Computed values

| Formula | Space group | Case | Theory | Remark | Result |
|---|---|---|---|---|---|
| Hf5Ge3B | P63/mcm | - | r2SCAN meta-GGA | - | net moment 0.00 μB per atom |
| CsLiTe | P4/nmm | - | r²SCAN+rVV10 | - | net moment 0.00 μB per atom |
| Sm5Ag11In4 | I4/m | - | r2SCAN meta-GGA | - | shear modulus 17 GPa; Young's modulus 47 GPa |
| LuSc2WRu4 | P4/mmm | (101) surface plane | r2SCAN meta-GGA | - | work function 3.76 eV |
| AuAl | Pnma | - | r2SCAN meta-GGA | - | volume 17.3 Å³ per atom |
| Mg19Cd5Te23 | Amm2 | - | r²SCAN+rVV10 | - | volume 33.3 Å³ per atom |
| CdBeTe2 | P41212 | Sb substitutional on Te (Sb_Te) | r²SCAN+rVV10, against HSE06's band edges | - | defect's deepest level, from the nearer band edge 0.69 eV; defect's acceptor level, above the valence-band top 0.69 eV; defect's classical barrier to capture 1.70 eV; peak energy of the acceptor's emission 1.45 eV |
| Hf13Ge2N12 | R-3m | (0001) surface plane | r2SCAN meta-GGA | - | surface energy 1.07 J/m² |
| K2Zn3Se4 | Ibam | (123) surface plane | r2SCAN meta-GGA | - | surface energy 0.30 J/m² |
| LiNiSn | Pnma | - | r2SCAN meta-GGA | - | net moment 0.00 μB per atom |
| Bi6Cu5O12 | P-1 | - | DFT (PBEsol) | - | largest atomic moment 0.54 μB; magnetisation 0.00 T; lead of parallel spins over the best other order -4 meV per magnetic atom |
| GaAl2N3 | Cmc21 | - | a fit to the RPA's screening (on r²SCAN's bands) | - | inverse range of the screening 1.40 Å⁻¹ |
| Sr2WO5 | P21/c | - | HSE06 hybrid DFT | - | net moment 0.00 μB per atom |
| Ag2HgSnTe2S2 | C2 | neutral Ag vacancy (V_Ag), silver-rich environment | r²SCAN+rVV10 | - | defect formation energy 0.46 eV |
| CuZr2O5 | P-1 | - | r²SCAN+U+rVV10 | - | bulk modulus 160 GPa |
| BeIn15As15Te | Cm | - | HSEsol | - | energy of formation -0.34 eV per atom |
| KRh4Ga5 | P4/nmm | - | r²SCAN+rVV10 | - | bulk modulus 33 GPa |
| NaGaH3 | P21/c | neutral Ga vacancy (V_Ga) | r2SCAN meta-GGA | - | change of the net moment by a vacancy 1 μB |
| HfSb | P213 | - | HSE06 hybrid DFT | - | computed band gap 0.00 eV |
| bismuth copper selenium oxide | P4/nmm | - | HSE06 hybrid DFT | - | computed least direct gap 1.24 eV |
| Li5V12O30 | C2/m | - | r2SCAN meta-GGA | - | computed band gap 0.00 eV |
| Rb2In4Se7 | P31c | - | r²SCAN+rVV10 | - | shear modulus 8 GPa; Young's modulus 21 GPa |
| ordered Rb0.875Li0.125Si | Pa-3 | - | r2SCAN meta-GGA | - | shear modulus 9 GPa; Young's modulus 22 GPa |
| CoSbSe | Pbca | - | HSE06 hybrid DFT | - | computed least direct gap 1.11 eV |
| Na8Ba3SrMg4(PO4)8 | P-3 | - | r2SCAN meta-GGA | - | shear modulus 52 GPa; Young's modulus 131 GPa |
| Hg3In2As4Se12 | P-42c | - | r²SCAN+rVV10 | - | net moment 0.00 μB per atom |
| Sc4Ta2C5 | P2/m | single oxygen impurity atom | r2SCAN meta-GGA | - | heat of solution of O on C's site -7.48 eV; heat of solution of O on C's site at saturation -0.63 eV; change of volume by one atom of O on C's site -3.5 Å³ |
| MgRh3Be | Pm-3m | (100) surface | r²SCAN+rVV10 | perhaps lowered by a distortion | surface energy 1.34 J/m² |
| TaMoC | P-3m1 | - | r2SCAN meta-GGA | - | bulk modulus 278 GPa |
| PdPt5 | C2/m | - | r2SCAN meta-GGA | the magnetic order is undecided | net moment 0.20 μB per atom |
| arsenenic acid | C2/c | - | r²SCAN+D4 | - | exfoliation energy 53.7 meV/Å² |
| AuGaO2 | P42/mmc | (110) surface plane | r2SCAN meta-GGA | - | ionization potential 5.28 eV |